Computed values

We ran DFT (r2SCAN) on tetragonal Rh2ScTi in P4/mmm, tetragonal (remark: elastically unstable) and found that its elastic constant C11 is 252 GPa, its elastic constant C12 is 131 GPa, its elastic constant C13 is 136 GPa, its elastic constant C33 is 254 GPa, its elastic constant C44 is 58.1 GPa and its elastic constant C66 is -18.3 GPa.
We ran DFT (r2SCAN) on LaRh2GaSi in P4/nmm and found that its elastic constant C11 is 179 GPa, its elastic constant C12 is 126 GPa, its elastic constant C13 is 119 GPa, its elastic constant C33 is 179 GPa, its elastic constant C44 is 54.9 GPa and its elastic constant C66 is 48.7 GPa.